DFT results

TiK2N2 (P-3m1, #164), -1.2% (0001) biaxial strain by PET-OMat-S (machine-learned potential) => energy difference ΔE with respect to the unstrained lattice 3.049 meV atom⁻¹, mean biaxial stress (tension positive) -2.186 GPa
ordered Hg0.2Zn0.8S0.6Se0.4 (Imm2, #44), +1.2% (100) biaxial strain by PET-OMat-S (machine-learned potential) => energy difference ΔE with respect to the unstrained lattice 2.311 meV atom⁻¹, mean biaxial stress (tension positive) 1.330 GPa
HfZr2TiO8 (C222), +1.5% biaxial strain in the (010) plane by DFT (PBEsol) => energy difference ΔE with respect to the unstrained lattice 4.748 meV atom⁻¹, mean biaxial stress (tension positive) 4.004 GPa
Na2ZnBr4 (Cmmm), -1% biaxial strain in the (001) plane by PET-MAD-S 1.6 (machine-learned potential) => energy difference ΔE with respect to the unstrained lattice 0.590 meV atom⁻¹, mean biaxial stress (tension positive) -0.344 GPa